Relaxed structures from a DFT study of the reaction O-H* + Ta(NtBu)(NMe2)3 → O-Ta(NtBu)(NMe2)2* + HNMe2 (first ligand exchange) on α-cristobalite SiO2(101) with 4.9 single silanols per nm²

They can include metastable forms, forms that only their symmetry keeps from distorting, and reference structures, such as a clean host or a free molecule. Many lattices were held, and may come from another functional. Learned potentials proposed many of the starting structures, and made any amorphous part.

A slab (10 C, 43 H, 4 N, 64 O, 32 Si and 1 Ta atoms), relaxed in r2SCAN+rVV10 with the first 40 atoms held:
154
Lattice="12.8567 0 0 -2.0524 12.6918 0 0 0 30" pbc="T T F"
H 7.08 2.814 6
H 3.353 5.987 6
H -0.375 9.16 6
H 8.755 12.333 6
H 1.73 0.184 6.474
H 10.859 3.357 6.474
H 7.132 6.53 6.474
H 3.405 9.703 6.474
O 5.86 1.102 7.332
O 2.133 4.275 7.332
O 11.262 7.448 7.332
O 7.535 10.621 7.332
Si 6.589 2.542 7.355
Si 2.862 5.715 7.355
Si -0.866 8.888 7.355
Si 8.264 12.061 7.355
Si 2.254 0.294 7.843
O 9.266 0.518 7.774
Si 11.383 3.467 7.843
O 5.539 3.691 7.774
Si 7.656 6.64 7.843
O 1.812 6.864 7.774
Si 3.929 9.813 7.843
O 10.942 10.037 7.774
O 0 2.816 7.898
O 9.129 5.989 7.898
O 5.402 9.162 7.898
O 1.675 12.335 7.898
Si 5.232 0.017 8.345
O 2.383 1.84 8.29
Si 1.505 3.19 8.345
O 11.512 5.013 8.29
Si 10.634 6.363 8.345
O 7.785 8.186 8.29
Si 6.907 9.536 8.345
O 4.058 11.358 8.29
O 7.806 2.577 8.414
O 4.078 5.75 8.414
O 0.351 8.923 8.414
O 9.48 12.096 8.414
Si 1.645 8.064 8.85
Si 10.779 11.239 8.848
Si 9.108 1.72 8.854
O 10.41 2.676 8.867
Si 5.377 4.895 8.857
O 6.683 5.845 8.867
O 2.954 9.015 8.869
O -0.772 12.192 8.867
O 5.253 0.623 9.846
O 1.534 3.839 9.818
O 10.672 7.015 9.818
O 6.95 10.143 9.838
O 1.391 7.486 10.336
O 10.561 10.668 10.34
O 8.933 1.158 10.361
O 5.175 4.352 10.369
O 0.121 2.127 11.225
O 9.234 5.315 11.194
Si 4.62 0.355 11.307
Si 0.876 3.561 11.256
Si 10.001 6.743 11.253
O 5.453 8.508 11.268
Si 6.286 9.899 11.285
O 1.776 11.632 11.281
O -0.172 4.737 11.607
O 8.968 7.932 11.597
O 5.296 11.136 11.594
O 3.607 1.565 11.668
Si 9.414 1.364 11.894
Si 5.657 4.545 11.905
Si 1.915 7.638 11.858
Si 11.071 10.849 11.865
O 3.385 6.993 11.984
O -0.321 10.199 12.04
O 10.89 0.762 12.149
O 7.14 3.941 12.104
O 9.509 2.928 12.296
O 2.061 9.193 12.287
O -1.647 12.408 12.273
O 5.777 0.344 12.44
Si 12.448 1.105 12.373
O 2.047 3.593 12.369
Si 8.684 4.316 12.351
O 5.753 6.096 12.352
O 11.158 6.748 12.382
Si 4.884 7.46 12.374
O 7.435 9.87 12.424
Si 1.211 10.567 12.371
Si -0.393 5.869 12.746
O 8.377 0.572 12.847
Si 3.357 2.731 12.765
O 0.89 6.848 12.833
Si 8.79 9.041 12.77
O 10.022 10.087 12.823
Si 5.084 12.217 12.787
O 4.64 3.712 12.853
O -0.174 1.801 13.834
O 8.869 5.05 13.797
O 4.989 8.104 13.857
O 1.319 11.206 13.863
H 4.873 9.058 13.969
H 0.747 1.797 14.142
H 9.782 5.129 14.114
O 2.941 2.092 14.205
O -0.752 5.145 14.163
H 8.377 7.427 14.248
O 8.699 8.336 14.222
O 4.895 11.429 14.182
H -0.433 4.241 14.277
H 2.144 11.067 14.343
H 7.291 2.549 14.351
H 8.002 11.343 14.398
H 3.442 1.344 14.549
H 5.586 11.542 14.926
H 9.744 2.652 15.09
H 10.211 0.164 15.278
C 7.052 2.57 15.422
C 8.018 11.778 15.405
H 6.705 9.463 15.5
H 4.687 0.207 15.567
H 6.101 2.057 15.568
H 6.933 3.623 15.713
H 8.891 11.367 15.931
C 9.355 2.643 16.12
H 3.308 10.5 16.133
N 6.772 11.489 16.119
N 8.094 1.923 16.2
H 9.239 3.686 16.445
C 6.646 10.062 16.417
H 1.092 12.66 16.436
C 4.187 0.286 16.541
H 10.118 2.182 16.757
H 4.212 1.332 16.86
H 5.689 9.867 16.906
H 1.76 10.309 16.997
H 7.454 9.72 17.078
C 2.802 10.629 17.095
Ta 8.016 0.263 17.281
C 2.889 12.094 17.542
N 4.266 12.503 17.57
H 3.297 9.98 17.821
H 10.784 0.394 17.989
H 1.212 11.965 18.923
C 2.268 12.253 18.933
N 8.946 0.368 19.034
C 10.395 0.474 19.013
H 4.394 0.601 19.263
H 10.744 1.43 19.43
H 8.811 12.356 19.591
H 2.792 11.623 19.656
H 7.328 0.29 20.355
C 8.415 0.364 20.383
H 8.689 1.286 20.918
H 6.758 12.21 20.964

A slab (10 C, 43 H, 4 N, 64 O, 32 Si and 1 Ta atoms), relaxed in r2SCAN+rVV10 with the first 40 atoms held:
154
Lattice="12.8567 0 0 -2.0524 12.6918 0 0 0 30" pbc="T T F"
H 7.08 2.814 6
H 3.353 5.987 6
H -0.375 9.16 6
H 8.755 12.333 6
H 1.73 0.184 6.474
H 10.859 3.357 6.474
H 7.132 6.53 6.474
H 3.405 9.703 6.474
O 5.86 1.102 7.332
O 2.133 4.275 7.332
O 11.262 7.448 7.332
O 7.535 10.621 7.332
Si 6.589 2.542 7.355
Si 2.862 5.715 7.355
Si -0.866 8.888 7.355
Si 8.264 12.061 7.355
Si 2.254 0.294 7.843
O 9.266 0.518 7.774
Si 11.383 3.467 7.843
O 5.539 3.691 7.774
Si 7.656 6.64 7.843
O 1.812 6.864 7.774
Si 3.929 9.813 7.843
O 10.942 10.037 7.774
O 0 2.816 7.898
O 9.129 5.989 7.898
O 5.402 9.162 7.898
O 1.675 12.335 7.898
Si 5.232 0.017 8.345
O 2.383 1.84 8.29
Si 1.505 3.19 8.345
O 11.512 5.013 8.29
Si 10.634 6.363 8.345
O 7.785 8.186 8.29
Si 6.907 9.536 8.345
O 4.058 11.358 8.29
O 7.806 2.577 8.414
O 4.078 5.75 8.414
O 0.351 8.923 8.414
O 9.48 12.096 8.414
Si 1.645 8.064 8.847
Si 9.103 1.716 8.861
O 10.408 2.672 8.867
Si 5.378 4.897 8.86
O 6.686 5.844 8.866
O 2.953 9.013 8.868
Si 10.785 11.24 8.854
O -0.776 12.202 8.864
O 5.253 0.671 9.816
O 1.524 3.823 9.829
O 10.654 7.003 9.824
O 6.96 10.154 9.829
O 1.373 7.477 10.325
O 8.906 1.152 10.366
O 5.172 4.393 10.386
O 10.641 10.669 10.36
O 0.006 2.19 11.235
O 9.194 5.333 11.232
O 5.434 8.546 11.249
O 1.737 11.696 11.226
Si 4.593 0.416 11.261
Si 0.828 3.587 11.257
Si 9.971 6.759 11.258
Si 6.255 9.949 11.263
O 5.272 11.196 11.518
O 3.571 1.633 11.583
O -0.177 4.807 11.58
O 8.947 7.964 11.583
Si 1.889 7.68 11.844
Si 9.319 1.343 11.922
Si 5.603 4.609 11.935
Si 11.08 10.907 11.904
O 3.355 7.036 11.989
O 10.809 0.774 12.202
O 7.078 4.001 12.184
O 2.039 9.244 12.21
O -0.306 10.335 12.239
O 9.41 2.916 12.309
O -1.707 12.48 12.269
O 5.742 0.428 12.386
Si 12.36 1.156 12.384
O 1.972 3.578 12.404
Si 8.636 4.331 12.386
O 5.703 6.159 12.395
O 11.124 6.781 12.393
Si 4.845 7.537 12.38
O 7.409 9.923 12.406
Si 1.27 10.654 12.387
Si 3.318 2.739 12.736
Si -0.411 5.918 12.737
Si 8.758 9.088 12.739
O 0.857 6.916 12.835
O 9.997 10.127 12.817
Si 4.972 12.18 12.794
O 8.296 0.539 12.882
O 4.556 3.774 12.852
O 8.873 5.046 13.838
O 4.924 8.254 13.832
O 1.645 11.299 13.837
O -0.248 1.848 13.851
H 4.763 9.216 13.885
H 2.607 11.285 14.042
H 0.678 1.839 14.14
H 9.799 5.14 14.108
O -0.757 5.169 14.147
O 4.651 11.336 14.094
O 2.988 1.991 14.152
H -0.443 4.261 14.242
H 8.389 7.455 14.211
O 8.643 8.386 14.199
H 3.339 1.097 14.259
H 6.73 2.34 14.312
H 9.152 2.414 14.834
H 8.083 10.727 14.91
H 7.695 12.455 14.981
H 5.674 11.233 15.188
C 6.537 2.349 15.392
H 5.598 1.831 15.582
C 7.719 11.527 15.557
H 6.434 3.398 15.703
H 4.013 0.003 15.942
C 8.891 2.396 15.899
H 6.662 9.119 15.878
N 6.359 11.205 16.043
N 7.626 1.701 16.107
H 8.839 3.434 16.253
H 9.714 1.901 16.429
H 2.693 10.344 16.409
H 8.416 11.62 16.397
C 6.294 9.842 16.612
H 5.258 9.611 16.861
C 3.738 0.145 16.989
H 0.631 12.568 17.102
Ta 7.651 0.109 17.257
H 3.864 1.199 17.251
H 6.906 9.781 17.517
C 2.401 10.482 17.454
H 1.358 10.171 17.562
N 3.949 12.327 17.674
C 2.572 11.948 17.865
H 10.455 0.797 17.966
H 3.023 9.837 18.081
N 8.682 0.181 18.951
C 10.063 0.638 18.975
C 2.199 12.127 19.34
H 10.168 1.581 19.529
H 1.147 11.873 19.501
H 8.659 12.583 19.456
H 4.411 0.472 19.65
H 2.81 11.476 19.971
H 5.112 12.283 20.27
C 6.154 12.598 20.297
H 6.753 11.806 20.769
H 8.287 0.801 20.931

A slab (10 C, 43 H, 4 N, 64 O, 32 Si and 1 Ta atoms), relaxed in r2SCAN+rVV10 with the first 40 atoms held:
154
Lattice="12.8567 0 0 -2.0524 12.6918 0 0 0 30" pbc="T T F"
H 7.08 2.814 6
H 3.353 5.987 6
H -0.375 9.16 6
H 8.755 12.333 6
H 1.73 0.184 6.474
H 10.859 3.357 6.474
H 7.132 6.53 6.474
H 3.405 9.703 6.474
O 5.86 1.102 7.332
O 2.133 4.275 7.332
O 11.262 7.448 7.332
O 7.535 10.621 7.332
Si 6.589 2.542 7.355
Si 2.862 5.715 7.355
Si -0.866 8.888 7.355
Si 8.264 12.061 7.355
Si 2.254 0.294 7.843
O 9.266 0.518 7.774
Si 11.383 3.467 7.843
O 5.539 3.691 7.774
Si 7.656 6.64 7.843
O 1.812 6.864 7.774
Si 3.929 9.813 7.843
O 10.942 10.037 7.774
O 0 2.816 7.898
O 9.129 5.989 7.898
O 5.402 9.162 7.898
O 1.675 12.335 7.898
Si 5.232 0.017 8.345
O 2.383 1.84 8.29
Si 1.505 3.19 8.345
O 11.512 5.013 8.29
Si 10.634 6.363 8.345
O 7.785 8.186 8.29
Si 6.907 9.536 8.345
O 4.058 11.358 8.29
O 7.806 2.577 8.414
O 4.078 5.75 8.414
O 0.351 8.923 8.414
O 9.48 12.096 8.414
Si 1.645 8.067 8.846
Si 9.108 1.721 8.853
O 10.409 2.677 8.865
Si 5.378 4.894 8.857
O 6.682 5.848 8.866
O 2.956 9.013 8.87
Si 10.779 11.238 8.851
O -0.773 12.192 8.867
O 5.261 0.634 9.831
O 1.549 3.83 9.825
O 10.678 7.006 9.82
O 6.916 10.137 9.848
O 1.381 7.5 10.335
O 10.567 10.663 10.344
O 8.937 1.154 10.355
O 5.19 4.346 10.367
O 0.128 2.108 11.201
O 9.202 5.327 11.2
Si 4.63 0.371 11.291
Si 0.887 3.538 11.261
Si 9.999 6.737 11.251
O 5.47 8.508 11.323
Si 6.282 9.915 11.318
O 1.816 11.631 11.29
O 3.59 1.57 11.608
O -0.162 4.718 11.605
O 8.982 7.942 11.586
O 5.296 11.142 11.667
Si 9.429 1.372 11.883
Si 5.662 4.529 11.908
Si 1.902 7.642 11.854
Si 11.091 10.84 11.865
O 3.371 6.991 11.974
O -0.292 10.204 12.025
O 10.901 0.756 12.127
O 7.141 3.925 12.135
O 9.542 2.941 12.264
O 5.757 6.086 12.346
O 2.064 9.188 12.319
O -1.637 12.398 12.276
O 5.8 0.433 12.397
Si 12.457 1.096 12.36
O 2.035 3.549 12.401
Si 8.689 4.307 12.357
O 11.153 6.722 12.385
Si 4.871 7.435 12.38
O 7.461 9.898 12.433
Si 1.236 10.584 12.389
Si -0.393 5.847 12.743
O 8.39 0.608 12.845
Si 3.364 2.692 12.754
O 4.625 3.705 12.838
O 0.881 6.841 12.823
Si 8.799 9.044 12.762
O 10.054 10.063 12.832
Si 5.072 12.278 12.813
O -0.16 1.808 13.812
O 8.898 5.027 13.81
O 4.933 8.059 13.887
O 1.336 11.261 13.856
H 9.807 5.022 14.147
H 0.746 1.74 14.152
O 3.029 1.978 14.178
O -0.73 5.124 14.165
H 8.559 7.337 14.176
O 8.636 8.3 14.196
H 4.177 8.59 14.169
O 4.889 11.625 14.247
H -0.425 4.212 14.265
H 3.567 1.215 14.444
H 1.984 10.978 14.524
H 1.692 8.566 14.729
H 6.938 1.482 14.943
H 6.1 9.62 14.944
H 5.438 2.406 15.077
H 7.333 11.63 15.129
C 6.105 1.718 15.613
H 2.878 7.583 15.622
C 1.933 8.131 15.7
H 8.301 10.23 15.656
H 1.148 7.409 15.942
N 6.195 10.02 15.879
C 7.422 10.842 15.88
N 5.411 0.513 16.045
H 0.364 10.402 15.981
Ta 4.333 11.415 16.155
N 3.043 10.19 16.401
H 6.516 2.282 16.467
H 7.23 8.316 16.603
H 3.724 1.64 16.662
H 5.452 8.251 16.731
C 6.326 8.896 16.82
C 2.028 9.225 16.767
C 0.666 9.918 16.912
H 7.543 11.29 16.867
C 4.382 0.837 17.023
H 8.124 0.781 17.173
H -0.101 9.185 17.181
H 1.718 12.651 17.235
H 0.709 10.673 17.701
H 6.383 9.287 17.837
H 4.82 1.182 17.976
N 5.098 11.774 17.979
C 7.943 0.287 18.135
H 3.383 8.118 18.06
C 2.394 8.582 18.11
H 1.665 7.81 18.372
H 8.93 0.069 18.575
H 7.447 1.018 18.792
H 2.399 9.333 18.904
H 4.398 10.152 19.102
C 4.948 11.081 19.239
H 5.927 10.841 19.686
H 4.405 11.698 19.973

A slab (10 C, 43 H, 4 N, 64 O, 32 Si and 1 Ta atoms), relaxed in r2SCAN+rVV10 with the first 40 atoms held:
154
Lattice="12.8567 0 0 -2.0524 12.6918 0 0 0 30" pbc="T T F"
H 7.08 2.814 6
H 3.353 5.987 6
H -0.375 9.16 6
H 8.755 12.333 6
H 1.73 0.184 6.474
H 10.859 3.357 6.474
H 7.132 6.53 6.474
H 3.405 9.703 6.474
O 5.86 1.102 7.332
O 2.133 4.275 7.332
O 11.262 7.448 7.332
O 7.535 10.621 7.332
Si 6.589 2.542 7.355
Si 2.862 5.715 7.355
Si -0.866 8.888 7.355
Si 8.264 12.061 7.355
Si 2.254 0.295 7.843
O 9.267 0.518 7.774
Si 11.383 3.467 7.843
O 5.539 3.691 7.774
Si 7.656 6.64 7.843
O 1.812 6.864 7.774
Si 3.929 9.813 7.843
O 10.941 10.037 7.774
O 0 2.816 7.898
O 9.129 5.989 7.898
O 5.402 9.162 7.898
O 1.675 12.335 7.898
Si 5.232 0.017 8.345
O 2.383 1.84 8.29
Si 1.505 3.19 8.345
O 11.512 5.013 8.29
Si 10.634 6.363 8.345
O 7.785 8.186 8.29
Si 6.907 9.536 8.345
O 4.058 11.358 8.29
O 7.806 2.577 8.414
O 4.078 5.75 8.414
O 0.351 8.923 8.414
O 9.481 12.096 8.414
Si 9.108 1.724 8.844
O 10.407 2.682 8.864
Si 5.375 4.887 8.857
O 6.679 5.846 8.867
Si 1.653 8.073 8.869
O 2.964 9.013 8.861
Si 10.776 11.236 8.85
O -0.779 12.192 8.866
O 5.293 0.67 9.809
O 1.51 3.825 9.83
O 10.656 6.999 9.825
O 6.922 10.137 9.843
O 8.944 1.16 10.349
O 5.171 4.289 10.346
O 10.516 10.654 10.335
O 1.474 7.594 10.408
O 1.725 11.667 11.121
Si 4.545 0.392 11.211
O 9.087 5.404 11.222
Si 9.934 6.786 11.242
O -0.033 2.232 11.258
Si 0.828 3.609 11.272
Si 6.222 9.969 11.282
O 5.434 8.555 11.352
O 3.521 1.623 11.456
O 8.941 8.029 11.533
O 5.243 11.223 11.53
O -0.135 4.868 11.594
Si 9.358 1.425 11.886
Si 5.569 4.496 11.903
Si 11.03 10.888 11.853
Si 1.864 7.86 11.969
O -0.364 10.28 12.043
O 9.466 2.999 12.244
O 7.064 3.951 12.2
O -1.744 12.463 12.197
O 10.805 0.814 12.254
O 5.63 6.07 12.255
O 3.319 7.225 12.293
O 5.683 0.442 12.368
Si 12.376 1.158 12.392
O 1.971 3.551 12.415
Si 8.607 4.359 12.372
O 11.059 6.772 12.404
O 1.963 9.4 12.424
O 7.391 10.01 12.421
Si 1.138 10.827 12.418
Si 4.892 7.49 12.457
Si 3.281 2.627 12.703
Si -0.426 5.974 12.742
Si 8.718 9.121 12.703
Si 4.976 12.312 12.704
O 8.263 0.678 12.808
O 4.535 3.662 12.832
O 9.978 10.122 12.843
O 0.781 7.034 12.863
O 1.248 11.731 13.705
O 8.872 5.056 13.833
H 3.1 0.738 13.91
O -0.161 1.775 13.871
O 2.963 1.731 14.02
O 5.24 8.053 13.955
H 0.78 1.734 14.116
H 9.796 5.027 14.126
H 6.193 8.13 14.121
O 8.375 8.334 14.102
O 4.869 11.534 14.103
O -0.761 5.221 14.155
H 8.688 7.421 14.17
H -0.347 4.362 14.3
H 7.142 11.092 14.635
H 6.702 2.366 14.659
H 9.375 0.741 14.926
H 2.334 11.534 14.904
H 3.219 9.287 15.022
H 8.885 12.617 15.172
H 5.088 2.15 15.352
H 1.5 9.525 15.37
C 6.073 2.59 15.525
C 9.922 0.049 15.561
H 5.959 3.677 15.588
N 7.159 11.44 15.596
C 2.513 9.722 15.734
N 2.723 11.185 15.832
H 8.976 10.447 16.061
Ta 4.882 11.637 16.054
H 8.711 2.568 16.155
H 7.515 9.483 16.313
C 7.937 10.481 16.405
H 5.167 8.706 16.481
H 9.964 0.448 16.575
N 6.865 0.602 16.671
H 2.644 9.262 16.714
H 0.803 11.413 16.681
H 3.906 0.152 16.775
C 6.705 2.033 16.803
C 1.828 11.758 16.852
C 8.07 2.69 17.031
H 7.94 3.762 17.202
H 7.907 10.796 17.45
C 5.196 9.024 17.53
N 5.055 10.465 17.66
H 4.822 1.861 17.878
H 8.572 2.256 17.901
H 2.155 11.46 17.852
C 5.804 2.32 18.01
H 6.144 8.677 17.967
H 5.663 3.398 18.128
H 4.386 8.496 18.055
H 6.251 1.926 18.927
C 5.091 10.865 19.057
H 4.989 11.946 19.141
H 6.037 10.558 19.53
H 4.279 10.385 19.622

A slab (10 C, 43 H, 4 N, 64 O, 32 Si and 1 Ta atoms), relaxed in r2SCAN+rVV10 with the first 40 atoms held:
154
Lattice="12.8567 0 0 -2.0524 12.6918 0 0 0 30" pbc="T T F"
H 7.08 2.814 6
H 3.353 5.987 6
H -0.375 9.16 6
H 8.755 12.333 6
H 1.73 0.184 6.474
H 10.859 3.357 6.474
H 7.132 6.53 6.474
H 3.405 9.703 6.474
O 5.86 1.102 7.332
O 2.133 4.275 7.332
O 11.262 7.448 7.332
O 7.535 10.621 7.332
Si 6.589 2.542 7.355
Si 2.862 5.715 7.355
Si -0.866 8.888 7.355
Si 8.264 12.061 7.355
Si 2.254 0.295 7.843
O 9.267 0.518 7.774
Si 11.383 3.467 7.843
O 5.539 3.691 7.774
Si 7.656 6.64 7.843
O 1.812 6.864 7.774
Si 3.929 9.813 7.843
O 10.941 10.037 7.774
O 0 2.816 7.898
O 9.129 5.989 7.898
O 5.402 9.162 7.898
O 1.675 12.335 7.898
Si 5.232 0.017 8.345
O 2.383 1.84 8.29
Si 1.505 3.19 8.345
O 11.512 5.013 8.29
Si 10.634 6.363 8.345
O 7.785 8.186 8.29
Si 6.907 9.536 8.345
O 4.058 11.358 8.29
O 7.806 2.577 8.414
O 4.078 5.75 8.414
O 0.351 8.923 8.414
O 9.481 12.096 8.414
Si 9.106 1.719 8.854
O 10.408 2.676 8.865
Si 5.379 4.891 8.85
O 6.679 5.849 8.864
Si 1.651 8.063 8.852
O 2.952 9.02 8.865
Si 10.783 11.238 8.856
O -0.774 12.197 8.865
O 5.222 0.673 9.817
O 1.529 3.855 9.811
O 10.652 7.008 9.824
O 6.912 10.18 9.826
O 5.199 4.292 10.34
O 1.454 7.467 10.341
O 8.92 1.148 10.355
O 10.613 10.667 10.36
O 0.066 2.195 11.21
Si 0.838 3.619 11.241
O 9.159 5.386 11.249
Si 4.574 0.458 11.276
Si 9.969 6.789 11.264
O 5.429 8.58 11.276
Si 6.237 9.984 11.277
O 1.744 11.728 11.293
O 3.558 1.671 11.618
O -0.192 4.821 11.56
O 8.971 8.015 11.59
O 5.255 11.219 11.607
Si 9.395 1.386 11.886
Si 5.663 4.552 11.87
Si 1.926 7.693 11.875
Si 11.08 10.899 11.898
O 10.872 0.789 12.145
O 3.393 7.073 12.132
O 9.514 2.96 12.232
O 7.123 3.932 12.167
O 5.795 6.129 12.172
O 2.051 9.264 12.211
O -0.311 10.295 12.185
O -1.668 12.471 12.251
O 5.763 0.517 12.367
Si 12.423 1.163 12.362
O 1.989 3.657 12.375
Si 8.669 4.327 12.383
O 11.125 6.798 12.399
Si 4.935 7.482 12.369
O 7.412 9.992 12.395
Si 1.248 10.651 12.409
Si 3.319 2.815 12.744
Si -0.408 5.926 12.729
Si 8.738 9.133 12.74
O 4.589 3.811 12.829
O 0.864 6.92 12.826
O 10.007 10.131 12.841
Si 5.012 12.331 12.769
O 8.357 0.615 12.86
O -0.175 1.862 13.816
O 8.916 4.992 13.853
O 5.149 8.07 13.868
O 1.522 11.253 13.893
H 0.742 1.824 14.131
O -0.754 5.172 14.135
H 6.069 8.236 14.119
O 2.925 2.162 14.183
H 9.835 4.969 14.162
O 8.399 8.41 14.164
H 2.457 11.294 14.155
O 4.573 11.653 14.162
H -0.388 4.288 14.261
H 8.739 7.517 14.3
H 8.466 12.175 14.364
H 3.536 1.557 14.619
H 9.85 1.881 14.771
H 5.122 11.204 14.847
H 6.016 1.788 14.87
H 5.287 3.276 15.522
C 8.517 12.065 15.457
C 6.046 2.507 15.696
H 7.028 2.987 15.682
H 8.303 11.014 15.683
C 9.919 1.658 15.845
H 3.744 9.36 15.842
H 9.554 12.268 15.764
N 9.632 0.262 16.12
H 4.35 0.413 16.197
H 10.94 1.917 16.165
H 6.06 8.569 16.206
H 9.215 2.302 16.374
H 3.283 10.963 16.472
C 3.928 10.1 16.633
N 5.329 10.515 16.636
H 3.629 1.888 16.903
C 6.189 9.373 16.941
H 7.25 9.65 16.927
C 4.418 1.137 17.018
C 5.806 1.79 17.031
N 6.799 0.77 17.215
Ta 6.082 12.292 17.256
H 3.653 9.64 17.593
H 4.243 0.589 17.948
H 5.963 8.954 17.933
H 5.146 3.591 18.059
C 5.89 2.798 18.182
H 6.883 3.253 18.212
H 8.439 11.185 18.481
H 5.712 2.3 19.139
N 6.677 12.141 19.151
C 7.975 11.542 19.408
H 8.671 12.268 19.857
H 7.162 0.422 20.134
H 7.897 10.684 20.093
C 6.078 12.668 20.36
H 8.771 0.745 20.82
H 5.931 11.875 21.108

A slab (10 C, 43 H, 4 N, 64 O, 32 Si and 1 Ta atoms), relaxed in r2SCAN+rVV10 with the first 40 atoms held:
154
Lattice="12.8567 0 0 -2.0524 12.6918 0 0 0 30" pbc="T T F"
H 7.08 2.814 6
H 3.353 5.987 6
H -0.375 9.16 6
H 8.755 12.333 6
H 1.73 0.184 6.474
H 10.859 3.357 6.474
H 7.132 6.53 6.474
H 3.405 9.703 6.474
O 5.86 1.102 7.332
O 2.133 4.275 7.332
O 11.262 7.448 7.332
O 7.535 10.621 7.332
Si 6.589 2.542 7.355
Si 2.862 5.715 7.355
Si -0.866 8.888 7.355
Si 8.264 12.061 7.355
Si 2.254 0.295 7.843
O 9.267 0.518 7.774
Si 11.383 3.467 7.843
O 5.539 3.691 7.774
Si 7.656 6.64 7.843
O 1.812 6.864 7.774
Si 3.929 9.813 7.843
O 10.941 10.037 7.774
O 0 2.816 7.898
O 9.129 5.989 7.898
O 5.402 9.162 7.898
O 1.675 12.335 7.898
Si 5.232 0.017 8.345
O 2.383 1.84 8.29
Si 1.505 3.19 8.345
O 11.512 5.013 8.29
Si 10.634 6.363 8.345
O 7.785 8.186 8.29
Si 6.907 9.536 8.345
O 4.058 11.358 8.29
O 7.806 2.577 8.414
O 4.078 5.75 8.414
O 0.351 8.923 8.414
O 9.481 12.096 8.414
Si 1.644 8.064 8.847
Si 9.105 1.716 8.861
O 10.407 2.674 8.865
Si 5.378 4.896 8.858
O 6.684 5.847 8.865
O 2.954 9.012 8.868
Si 10.784 11.239 8.851
O -0.775 12.2 8.864
O 5.249 0.659 9.823
O 1.533 3.852 9.812
O 10.655 6.996 9.827
O 6.946 10.151 9.837
O 1.367 7.485 10.327
O 8.926 1.144 10.366
O 5.184 4.368 10.375
O 10.626 10.66 10.351
O 0.039 2.181 11.176
Si 0.831 3.594 11.232
Si 4.6 0.4 11.274
O 9.173 5.356 11.255
Si 9.976 6.766 11.266
O 5.441 8.531 11.258
Si 6.272 9.926 11.284
O 1.771 11.667 11.252
O 3.572 1.606 11.61
O -0.192 4.794 11.566
O 8.977 7.991 11.585
O 5.279 11.162 11.587
Si 1.893 7.66 11.845
Si 9.371 1.359 11.913
Si 5.623 4.575 11.923
Si 11.089 10.9 11.885
O 3.36 7.007 11.957
O 10.859 0.788 12.19
O 7.093 3.964 12.181
O 2.053 9.218 12.245
O -0.303 10.293 12.183
O -1.659 12.475 12.229
Si 12.418 1.158 12.345
O 9.457 2.933 12.271
O 5.765 0.425 12.39
O 1.981 3.594 12.368
Si 8.646 4.323 12.395
O 5.721 6.129 12.369
O 11.133 6.773 12.397
Si 4.85 7.492 12.36
O 7.417 9.899 12.432
Si 1.262 10.622 12.393
Si 3.309 2.747 12.728
Si -0.41 5.896 12.737
O 4.563 3.758 12.836
O 0.869 6.882 12.831
Si 8.788 9.094 12.764
O 10.005 10.159 12.823
Si 5.021 12.231 12.788
O 8.343 0.559 12.876
O -0.141 1.87 13.788
O 4.912 8.178 13.832
O 8.872 5.003 13.862
H 4.723 9.127 13.883
O 1.557 11.268 13.86
H 0.79 1.847 14.068
O -0.748 5.135 14.14
H 2.496 11.281 14.116
O 4.662 11.43 14.132
O 2.912 2.055 14.154
H -0.434 4.224 14.225
H 9.793 5.073 14.154
H 8.447 7.452 14.239
O 8.725 8.375 14.214
H 3.408 1.279 14.44
H 10.353 2.131 14.706
H 6.169 2.138 14.855
H 5.211 11.373 15.077
H 6.591 9.354 15.331
H 11.571 0.098 15.445
H 5.081 3.382 15.501
H 7.691 10.721 15.473
C 9.951 2.244 15.719
H 8.957 2.684 15.656
C 5.98 2.796 15.71
H 6.825 3.485 15.802
H 4.756 0.363 15.997
C 6.921 10.153 16.002
H 10.614 2.94 16.256
H 4.371 9.462 16.266
N 9.892 0.96 16.395
N 5.794 11.029 16.354
C 11.195 0.313 16.453
H 3.681 1.609 16.694
C 4.601 1.038 16.847
H 7.373 9.672 16.882
H 11.936 0.947 16.961
C 5.806 1.975 16.992
C 4.697 10.257 16.951
H 9.093 12.051 16.992
H 3.846 10.914 17.149
N 6.982 1.181 17.215
Ta 8.378 0.098 17.323
H 4.484 0.423 17.744
H 4.998 9.783 17.894
H 4.714 3.547 18.022
C 5.593 2.915 18.184
H 6.466 3.558 18.317
H 8.22 11.117 18.751
H 5.442 2.341 19.102
N 6.611 12.4 19.25
C 7.723 11.544 19.631
H 7.145 0.866 20.101
H 7.378 10.699 20.244
H 8.482 12.092 20.209
C 7.962 0.216 20.413
H 5.494 12.084 21.012
H 8.638 0.789 21.065
